DFT results

Si substituting for Al at the coincidence interface of RuAl(110) with O-terminated α-quartz SiO2(0001), one solute atom per 1.26 nm², matched at 10:6 surface cells, rotated by 0°, SiO2 strained by 1.1% and -1% / DFT-PBEsol (remark: not checked against measurements; an idealized interface, with no sites tried inside the SiO2; the partner has distorted; the interface was relaxed in a higher electronic state) / solute binding energy at the most stable site relative to a substitutional site in bulk RuAl, negative if bound 0.00 eV
Ni on a Ru site at the Σ7 (321)[-111] symmetric tilt grain boundary of CsCl-structured RuAl, substituted for the most compressed Ru atom, one solute atom per 1.00 nm² of grain boundary / DFT-r2SCAN (remark: not checked against measurements) / bulk-to-segregation-site energy difference for the solute, substitutional in bulk RuAl as reference (negative = exothermic segregation) -0.52 eV